Simulation summary

We ran HSE06 on r²SCAN geometries on an In atom (neighbours O at 2.06, 2.10, 2.15 and 2.16 Å; nearest metal Zn at 2.91 Å; 1.86 Å from the defect) at an O vacancy holding one H (charge 0; as H on metal; the missing O was bonded to 1 In and 2 Zn; nearest metals Zn at 1.8 Å, In at 1.9 Å, Zn at 2.1 Å, Zn at 2.5 Å and Zn at 3.2 Å) in low-density non-crystalline InGaZnO4 (mass density 5.24 g/cm³) (remark: a learned potential made the glass; this form is never the stable one in HSE06) and found that its l = 0 component of the spin population in the atom's PAW augmentation sphere is 0.038 electrons, its l = 1 projected spin population in the atom's PAW augmentation sphere is 0.037 electrons and its local d spin magnetization in the PAW sphere is 0.022 electrons.
When an O atom (neighbours Zn at 1.96 Å (which has 4 O), In at 2.13 Å (5 O), Zn at 2.18 Å (5 O), In at 2.20 Å (5 O); 2.79 Å from the defect) at an O vacancy (charge +1; the missing O was bonded to 3 In and 2 Zn; nearest metals Zn at 1.8 Å, In at 2.2 Å, In at 2.4 Å, Zn at 2.5 Å and In at 2.7 Å) in non-crystalline In-Zn oxide of metal composition In:Zn = 1:2 is calculated with HSE06 on r²SCAN geometries (remark: a learned potential made the glass; it may ionize in a larger cell; this form is never the stable one in HSE06), the l = 0 component of the spin population in the atom's PAW augmentation sphere is 0.006 electrons and the l = 1 projected spin population in the atom's PAW augmentation sphere is 0.033 electrons.
We ran HSE06 on r²SCAN geometries on an In atom (neighbours O at 2.05, 2.16, 2.18, 2.29 and 2.38 Å; nearest metal Zn at 3.13 Å; 2.13 Å from the defect) at an O vacancy (charge +1; the missing O was bonded to 4 In; nearest metals In at 1.9 Å, In at 2.1 Å, In at 2.1 Å, In at 2.5 Å and Zn at 3.2 Å) in In-Ga-Zn oxide (amorphous, 5:1:3 metal atomic ratio) (remark: a learned potential made the glass; the structure isn't a minimum in HSE06; it may ionize in a larger cell; this form is never the stable one in HSE06) and found that its l = 0 component of the spin population in the atom's PAW augmentation sphere is 0.036 electrons, its l = 1 projected spin population in the atom's PAW augmentation sphere is 0.019 electrons and its local d spin magnetization in the PAW sphere is 0.006 electrons.
When an In atom (neighbours O at 2.05, 2.09, 2.12, 2.21 and 2.36 Å; nearest metal Ga at 3.34 Å; 2.26 Å from the defect) at an O vacancy (charge +1; the missing O was bonded to 3 In; nearest metals In at 1.9 Å, In at 2.2 Å, In at 2.3 Å, Ga at 3.0 Å and Zn at 3.1 Å) in In-Ga-Zn oxide (amorphous, 4:2:3 metal atomic ratio) is calculated with LAK on r²SCAN geometries (remark: a learned potential made the glass; it may ionize in a larger cell; this form is never the stable one in HSE06), the l = 0 component of the spin population in the atom's PAW augmentation sphere is 0.009 electrons, the l = 1 projected spin population in the atom's PAW augmentation sphere is 0.009 electrons and the local d spin magnetization in the PAW sphere is 0.006 electrons.
We ran LAK on r²SCAN geometries on a Ga atom (neighbours O at 1.82, 1.86, 1.87 and 1.95 Å; nearest metal Ga at 2.98 Å; 4.5 Å from the defect) at an O vacancy holding one H (charge 0; as H on metal; the missing O was bonded to 3 Ga; nearest metals Ga at 1.5 Å, Ga at 1.8 Å, Ga at 2.1 Å, Ga at 3.2 Å and Ga at 3.7 Å) in non-crystalline Ga-Zn oxide of metal composition Ga:Zn = 5:1 (remark: a learned potential made the glass; this form is never the stable one in HSE06) and found that its l = 0 component of the spin population in the atom's PAW augmentation sphere is 0.003 electrons, its l = 1 projected spin population in the atom's PAW augmentation sphere is 0.003 electrons and its local d spin magnetization in the PAW sphere is 0.001 electrons.
When an In atom (neighbours O at 2.05, 2.11, 2.14, 2.15 and 2.38 Å; nearest metal In at 3.25 Å; 5.52 Å from the defect) at an O vacancy (charge +1; the missing O was bonded to 4 In; nearest metals In at 2.2 Å, In at 2.2 Å, In at 2.3 Å, In at 2.3 Å and Ga at 3.8 Å) in In-Ga-Zn oxide (amorphous, 3:1:1 metal atomic ratio) is calculated with HSE06 on r²SCAN geometries (remark: a learned potential made the glass; it may ionize in a larger cell; this form is never the stable one in HSE06), the l = 0 component of the spin population in the atom's PAW augmentation sphere is 0.003 electrons, the l = 1 projected spin population in the atom's PAW augmentation sphere is 0.002 electrons and the local d spin magnetization in the PAW sphere is 0.000 electrons.
When an In atom (neighbours O at 2.07, 2.12, 2.17, 2.19 and 2.20 Å; nearest metal In at 3.19 Å; 3.43 Å from the defect) at an O vacancy (charge +1; the missing O was bonded to 4 In; nearest metals In at 2.0 Å, In at 2.2 Å, In at 2.3 Å, In at 2.7 Å and In at 3.4 Å) in a-In2O3 is calculated with LAK on r²SCAN geometries (remark: a learned potential made the glass; it may ionize in a larger cell; this form is never the stable one in HSE06), the l = 0 component of the spin population in the atom's PAW augmentation sphere is 0.004 electrons, the l = 1 projected spin population in the atom's PAW augmentation sphere is 0.000 electrons and the local d spin magnetization in the PAW sphere is 0.000 electrons.
When a Zn atom (neighbours O at 1.92, 1.93 and 2.03 Å; nearest metal Zn at 2.59 Å; 1.8 Å from the defect) with the most spin in its sphere at an O vacancy (charge +1; the missing O was bonded to 2 In and 2 Zn; nearest metals Zn at 1.8 Å, Zn at 2.3 Å, In at 2.4 Å, In at 2.6 Å and Zn at 2.8 Å) in amorphous In-Zn oxide (In:Zn = 1:3) is calculated with HSE06 on r²SCAN geometries (remark: a learned potential made the glass; it may ionize in a larger cell; this form is never the stable one in HSE06), the l = 0 component of the spin population in the atom's PAW augmentation sphere is 0.079 electrons, the l = 1 projected spin population in the atom's PAW augmentation sphere is 0.060 electrons and the local d spin magnetization in the PAW sphere is -0.003 electrons.